Within RPBE//r2SCAN+rVV10, the etch step (*N)TiF3 + HCl(g) → *NH + TiClF3(g) (HCl breaking the last Ti-N back bond; once the site has reacted with 2 HF; Ti in place of the reacting Si atom; the site also has a dative bond to *NH; the site also has a dative bond to *NH2) on (0001)-oriented β-Si3N4 covered by NH2 and NH species at respective areal densities of 6.0 and 6.0 per nm² (A_cell = 1.50 nm²) (remark: r2SCAN+rVV10 missed its lab check on barriers; a higher saddle may lie on the way; a lower path may exist; the reference surface relaxed to a lower form) is found to have a transition-state energy minus the sum of the isolated reactant energies of 3.25 eV and a backward barrier from the surface-bound products of 3.26 eV.

the reaction Ir(acac)2* + O* → Ir(CH3C(O)CHC(CH2)O)(acac)* + OH* on Ir(100) (acac: acetylacetonate) was studied in harmonic transition-state theory on optB88-vdW//rev-vdW-DF2 (remark: the same calculation in rev-vdW-DF2 missed its lab check on barriers; the barrier may be too low, as DFT didn't follow the whole path; the barrier may be far too high, as the path may not begin at the reactant's lowest pose), where its log₁₀(k1/s⁻¹), forward step, per site with θ = 1 for each adsorbed reactant, T = 200 °C equals -0.9, its log₁₀(k1/s⁻¹), forward step, per site with θ = 1 for each adsorbed reactant, T = 300 °C equals 1.2, its log₁₀(k1/s⁻¹), forward step, per site with θ = 1 for each adsorbed reactant, T = 400 °C equals 2.7 and its base-10 logarithm of the per-site reverse rate constant in s⁻¹ at 300 °C and unit coverages equals -3.0.

Within hybrid DFT (HSE06), a P_i center in 4H-SiC (remark: a lower state may be missing; the guest may have taken a host atom's site; an unsure finite-size correction; the host's gap may be too narrow; this method missed its lab check) is found to have a (+5/+3) charge transition level above the VBM of 0.48 eV and a (+5/+3) charge transition level below the CBM of 2.66 eV.

An Al atom (bonded to 1 O at 1.80 Å and 3 N at 1.85 to 1.88 Å; bonded to the added O; 1.5 Å into the Al0.25Ga0.75N from the interface at the N face (000-1) of Al0.25Ga0.75N) at an N dangling bond (backed by two Ga and one Al) with O in place of the N (charge 0; 1.1 Å into the Al0.25Ga0.75N from the interface at the N face (000-1) of Al0.25Ga0.75N) in a stack of SiO2/Al0.25Ga0.75N structure with polar interfaces was studied in PBEsol ΔSCF on HSE06 geometries (remark: atoms' shifts narrowly missed their lab check; one small model of the interface; the frozen core made Al's shifts 12% off in test molecules), where its EB(Al 2p) − ⟨EB⟩(Al 2p inside defect-free Al0.25Ga0.75N) equals 0.14 eV, its initial-state part of ΔEB(Al 2p) w.r.t. the mean EB of interior sites in Al0.25Ga0.75N with the defect absent equals -0.07 eV and its Al 2p final-state shift vs. the average peak position in the interior of the pristine Al0.25Ga0.75N equals 0.21 eV.

Within optB88-vdW//rev-vdW-DF2, the elementary step PH* → H* + P* on the (110) surface of tetragonal MoSi2 terminated by both Mo and Si (remark: not checked against measurements) is found to have a reaction energy with each species adsorbed separately of -0.75 eV.

Within LC-ωPBE-D3(BJ)/SMD//B3LYP-D4, the wet-etch step in which aqueous OH⁻ breaks the Ge-O bond of the SiGe oxide model Ge(OH)F2-OSiH3 (associative pathway, 3 additional explicit waters, etchant concentration 1 mol/L) (remark: this method missed its lab check) is found to have a ΔG(separated reactants → adduct IM3) at 25 °C of -64.2 kJ mol⁻¹, a fourth transition-state free energy with respect to infinitely separated reactants (2 hydrogen transfers, 25 °C) of -32.8 kJ mol⁻¹, a ΔG for forming the fourth intermediate, an adduct, from the isolated reactants at 25 °C of -50.5 kJ mol⁻¹, a Gibbs energy at 25 °C of the fifth transition state, in which the germanium–oxygen bond breaks, measured from the separate reactants of -48.2 kJ mol⁻¹ and a product-complex free energy at 25 °C, referenced to the free reactants of -83.2 kJ mol⁻¹.

Within PBEsol on HSE06 geometries, Be on Ga's site next to Zr on Ga's site in beta-Ga2O3 [C2/m] (charge +1, spin 1/2, on the Ga site with 4 O at a mean 1.84 Å and the Ga site with 6 O at a mean 2.00 Å, about C1 symmetry, nucleus: O with 1 Be at 1.87 Å and 2 Ga at 2.11 Å, with the most spin) is found to have a ¹⁷O Fermi contact term of -26.9 MHz, an A_dip(¹⁷O) (A∥ = A_iso + 2A_dip) of -96.0 MHz, an e²qQ/h for ¹⁷O of -8.63 MHz and a Voronoi atomic spin population ρ of 0.664 electrons.

Within DD-PBE0 on HSE06 geometries, O_P–Zn_Ga in cubic GaP (charge -1, spin 1/2, about Cs symmetry, nucleus: O with 2 Ga at 1.94 Å and 1 Zn at 2.12 Å, part of the defect, 2.75 Å from the atom with the most spin) (remark: this charge is never the stable one) is found to have a ¹⁷O Fermi contact term of -179 MHz, an A_dip(¹⁷O) (A∥ = A_iso + 2A_dip) of -8.10 MHz, an e²qQ/h for ¹⁷O of 5.11 MHz and a Voronoi atomic spin population ρ of 0.101 electrons.

oxygen vacancy near the Al2SiO5/GaN(0001) interface (a-Al2SiO5/GaN(0001) Ga-face, interface 1, 2.6 Å into the a-Al2SiO5, site bonded to 2 Si) was studied in DFT (r2SCAN) (remark: one site in one model; a nearby site is lower; a lower state of another sort isn't counted; includes a wider rearrangement of the stack; not converged with the cell's size; a lower structure may be missing; the same calculation in HSE06 missed its lab check), where its (+2/0) charge transition level above the VBM of GaN equals 1.79 eV.

Within hybrid DFT (HSE06), Ta on Al's site in wurtzite AlN [P63mc] (charge -1, spin 3/2, about Cs symmetry, nucleus: Al with 4 N at 1.86 to 1.95 Å, 2.93 Å from the atom with the most spin, mean of 2 alike) (remark: sensitive to the k-mesh; the isotropic part lacks core polarization) is found to have an isotropic ²⁷Al HFCC of 1.69 MHz and an axial part b of the aluminum-27 hyperfine interaction (A∥ = A_iso + 2b) of 2.61 MHz.

An O atom (bonded to 2 In and 2 Zn; 2.57 Å from the defect) at interstitial H (charge +1; as a hydroxyl; nearest metals In at 2.6 Å, In at 2.6 Å, Zn at 2.7 Å, Zn at 2.7 Å and In at 3.0 Å) in amorphous In-Ga-Zn oxide (In:Ga:Zn = 5:1:6) was studied in DFT (r2SCAN) (remark: such values missed their lab check; a learned potential made the glass), where its ¹⁷O quadrupolar coupling constant C_Q equals 4.24 MHz and its quadrupolar asymmetry equals 0.86.

one scandium atom on an unsupported 1H-WS2 monolayer with two neighbouring sulfur vacancies on the upper side (saddle-point geometry for through-sheet diffusion) was studied in r2SCAN+rVV10, where its deformation energy, E_def, of the 2D sheet equals 6.33 eV.

The band of the antisymmetric N-C stretch of CH3 bonded to N (mixed with the rock of CH3 bonded to N; one mode per cell) at the reacting site before the step NMe2* + H* → HNMe2 (earlier: HNMe2 dissociates at a bond to H) on bare molybdenum (110) substrate (1.1 nm² per periodic cell) was studied in r2SCAN+rVV10 (remark: not checked against measurements), where its IR band intensity per simulation cell (electric field along the surface normal) equals 0.0 km/mol.

An H atom (neighbours Ga at 1.67 Å (which has 4 O), Zn at 1.69 Å (3 O); nearest O at 2.32 and 2.42 Å) at interstitial H (charge -1; as H on metal; nearest metals Ga at 1.7 Å, Zn at 1.7 Å, Ga at 2.4 Å, In at 2.9 Å and In at 2.9 Å) in amorphous In-Ga-Zn oxide (In:Ga:Zn = 3:2:1) was studied in DFT (r2SCAN) (remark: such values missed their lab check, which had only other elements; a learned potential made the glass; usually not the lowest form at this charge), where its C_Q (e²qQ/h) of ²H equals 0.054 MHz and its quadrupolar asymmetry equals 0.77.

An O atom (bonded to 2 Ga and 1 Zn; to 2 Ga and 2 Zn without the defect; 3.24 Å from the defect) at interstitial H (charge -1; as a hydroxyl; nearest metals Zn at 2.7 Å, In at 2.7 Å, In at 3.1 Å, Zn at 3.2 Å and Ga at 3.3 Å) in a-In–Ga–Zn–O with cation ratio In:Ga:Zn = 1:4:1 was studied in DFT (r2SCAN) (remark: such values missed their lab check; a learned potential made the glass; metals trap two of the electrons, and in HSE06 such forms are almost never as stable as charge +1; the sign means little, as η is near 1), where its ¹⁷O quadrupolar coupling constant C_Q equals 4.90 MHz and its quadrupolar asymmetry equals 0.90.

Ga on As's site in zinc-blende GaAs [F-43m] (net spin 3 μB at charge +1 and 2 μB at charge 0) was studied in DD-r2SCAN (remark: the spin is unsure; from an extrapolated curve; such barriers missed their lab check, and real ones can be far lower), where its classical barrier for electron capture at charge state +1 (configuration-coordinate diagram) equals 0.71 eV.